Simulation summary

HSE06+D3(BJ) gives Pt3TeSSe4 [#156] (biaxial ε∥ = +2%, (0001) plane) a computed Eg of 0.0 eV.
HSE06 gives MoWTi2Si2Ge6 [#5] a computed Eg of 0.0 eV.
HSE06 predicts that Co5Al4Si [#123] has a computed Eg of 0.0 eV.
HSE06 predicts that Ca3Sb2S4Te2 [#166] has a computed Eg of 1.6 eV.
LDA gives CuAgSn [#129] (using the CuInSn cell parameters) a computed Eg of 0.0 eV.
HSE06 predicts that Cd3Zn3S2Se4 [#156] has a computed Eg of 1.8 eV.
LAK gives Pb4CGe3 [#115] a computed Eg of 0.0 eV.
HSE06 predicts that BaPdAgCd [#160] (using the BaPdAgIn cell parameters) has a computed Eg of 0.0 eV.
DD-RSH-CAM predicts that Sr2TeBr2 [#166] ([0001] axis strained by +2.25%, remaining dimensions unchanged) has a computed Eg of 4.9 eV.
PBEsol gives Ca4N2Se [#63] a computed Eg of 0.9 eV.
optB86b-vdW gives SnAs2O6F2 [#164] a computed Eg of 2.3 eV.
mBJ gives ScTiNO2 [#24] (using the YTiNO2 cell parameters) a computed Eg of 2.4 eV.
r²SCAN predicts that Nb6CN5 [#38] has a computed Eg of 0.0 eV.
PBEsol+D3(BJ) predicts that Ba2GaO3Br [#129] has a computed Eg of 1.5 eV.
DD-r²SCANH gives CaGeTeSe [P2/m] a computed Eg of 2.0 eV.
optB86b-vdW predicts that Nb4Mo3Ru [Pmmm] has a computed Eg of 0.0 eV.
optB88-vdW gives Ca2Rh3Pd [R-3m] (on the lattice of Ca2Rh3Ni) a computed Eg of 0.0 eV.
SCAN predicts that BaLaPd2As2 [#164] has a computed Eg of 0.0 eV.
HSE06 gives ordered Mg1.5Zn0.5Au [#65] a computed Eg of 0.0 eV.
rev-vdW-DF2 predicts that FePt2Ni [#65] has a computed Eg of 0.0 eV.
HISS predicts that CdZn4SeTe4 [#160] (biaxial ε∥ = -1.2%, (10-10) plane) has a computed Eg of 1.6 eV.
DD-RSH-CAM+SOC gives Ba3SiO5 [#140] a computed Eg of 6.5 eV.
HSE12s gives Ti3LiAl2 [#65] a computed Eg of 0.0 eV.
HSE06 gives CsOsF6 [#148] (+3% axial strain in the [1-100] direction) a computed Eg of 3.7 eV.